Simulation summary

With r2SCAN+rVV10, we obtain for a cubic ZrN(100)/cubic CsPbCl$_3$(100) stack (remark: this method failed a lab check: work of separation) a work of separation of 0.91 J/m².
With r2SCAN with HSE06 band edges, we obtain for Si(111) contacted by NiSi$_2$, with segregated Ca (remark: this method failed its lab check) an electron barrier of 0.31 eV and a hole barrier of 0.80 eV.
With r2SCAN+rVV10, we obtain for P-62m Pt2Ge(10-10) on Pm-3m Ca3PN(110) (remark: this method failed a lab check: work of separation) a work of separation of 2.40 J/m².
Calculations on the HfO$_{1.71}$N$_{0.19}$/1L MoS$_2$ heterojunction with r2SCAN with hybrid band edges (remark: a learned potential made the glass; this method failed its lab check) yield an electron barrier of 2.334 eV and a hole barrier of 0.873 eV.
With HSE06, we obtain for the In$_{0.5}$Ga$_{0.5}$As-on-InP(001) heterointerface a valence band offset (In0.5Ga0.5As less InP) of 0.40 eV and a conduction band offset (In0.5Ga0.5As less InP) of -0.36 eV.
With r2SCAN, we obtain for crystalline CrMo on ZrO$_2$, with 2 interfacial O atoms per nm² (remark: a learned potential made the glass; this method failed its lab check) an effective work function of 4.001 eV.
Calculations on a bilayer with Mo$_{0.75}$W$_{0.25}$S$_2$ on top of SnSe$_2$ with r2SCAN+rVV10 yield a binding energy of 15.10 meV/Å², a spacing of 3.445 Å and an interface dipole of 0.027 eV.
Calculations on the cubic BeS(100)/monoclinic ZnWO$_4$(010) heterointerface with r2SCAN+rVV10 with HSE06 band edges yield a valence offset (film less substrate) of 2.37 eV and a conduction offset (film less substrate) of 2.10 eV.
Calculations on β-Ga$_2$O$_3$(100) contacted by YH$_2$ with r2SCAN yield an interface energy of -5.23 J/m².
With r2SCAN with HSE06 band edges, we obtain for ZnO(0001) contacted by ZrCr$_2$ (remark: this method failed its lab check) an electron barrier of -1.31 eV and a hole barrier of 3.81 eV.
Calculations on a tetragonal Zr$_2$Si(101) contact to loellingite FeAs$_2$(010) with r2SCAN+rVV10 with HSE06 band edges (remark: this method failed a lab check: a barrier's change between two metals on one substrate) yield an electron barrier of 0.40 eV and a hole barrier of 0.92 eV.
With HSE06 with r2SCAN's spin-orbit shift, we obtain for a bilayer with PtSSe on top of WS$_2$ a theoretical lower sheet's gap of 2.044 eV and a theoretical upper sheet's gap of 2.111 eV.